First-principles data

[DFT (PBE)] Ni4MnAg3 in I4/mmm, #139: ρ_calc = 9.236 g/cc, nearest-neighbor distance averaged over all atoms = 2.665 Å, lattice constant a = 5.502 Å, cell parameter along the c axis = 7.286 Å, average of the 12 shortest interatomic distances from the Ag site = 2.693 Å
[DFT (r2SCAN)] pyrophanite (manganese titanate) in R-3, #148, -4.5% (0001) biaxial strain: lattice constant a = 4.893 Å, cell parameter along the c axis = 14.82 Å, ρ_calc = 4.892 g/cc, nearest-neighbor distance averaged over all atoms = 1.895 Å, minimum distance from O to its nearest neighbors = 1.857 Å, largest O–ligand distance in the first coordination shell = 2.199 Å; vs measured: unstrained MnTiO3 (E2_2 (ilmenite type), R-3): a = 5.14, c = 14.36 Å; unstrained MnTiO3 (pyrophanite, ilmenite type, R-3): density = 4.605 g/cm³ (298 K, X-ray diffraction)
[rigid-ion Morse (force field)] Cu2O (cuprous oxide) in Pn-3m, #224, shear strain of +4.5% between the [001] and [110] directions: strain-induced change in total energy = 1.641 meV/atom, stress in shear = 0.915 GPa
[DFT (PBEsol)] SrLaGaO4 in I4mm, on the lattice of SrLaAlO4: nearest-neighbor distance averaged over all atoms = 2.077 Å, average of the 6 shortest interatomic distances from the Ga site = 1.952 Å